monoclinic HfO2, lutetium on the hafnium site next to lutetium on the hafnium site (LuHf–LuHf), q = -1, S = 1/2, approximately C1 symmetry
functional: HSE06 hybrid DFT
remark: this charge is never the stable one
combined contribution of all hafnium atoms to the net spin magnetisation: -0.02 electrons
combined contribution of all lutetium atoms to the net spin magnetisation: -0.01 electrons
combined contribution of all oxygen atoms to the net spin magnetisation: 1.02 electrons

HfZrO4 (Pc), La on Hf's site next to La on Zr's site, polar orthorhombic phase, Hf and Zr in alternate (001) planes, charge -1, spin 1/2, about C1 symmetry
functional: r2SCAN on HSE06 geometries
remark: this charge is never the stable one; the defect's images may have set the spin's place
combined contribution of all hafnium atoms to the net spin magnetisation: -0.02 electrons
combined contribution of all lanthanum atoms to the net spin magnetisation: 0.01 electrons
combined contribution of all oxygen atoms to the net spin magnetisation: 1.03 electrons
combined contribution of all zirconium atoms to the net spin magnetisation: -0.01 electrons